First-principles data

GGA-PBEsol predicts that the neutral V(Cu) defect (14-fold site) in orthorhombic CoNi3Cu2Al6 (Amm2, #38) (24-atom simulation cell, with respect to the elemental phases) has a formation energy of 0.47 eV.
r²SCAN+D3(BJ)-ATM gives the neutral V(H) defect (site 4 of 5) in Engel's salt (KMgH9C2O10) (46-site supercell) a net spin moment of the cell of 1 μB and a largest spin moment on one atom of 0.425 μB.
N12 gives a neutral S vacancy (site 1 of 4) in TiSn3S4Se4 (Pm) (24-atom cell) a calculated gap between filled and empty levels of 0.000 eV.
LDA gives the neutral V(As) defect (site 1 of 3) in rhombohedral Ga4BAs3Sb2 (R3m, #160) (40-site supercell) (remark: doubtful: the moment doesn't fit the electron count, so bands are partly filled on this k-mesh) a net spin moment of the cell of 0.553 μB and a largest spin moment on one atom of 0.145 μB.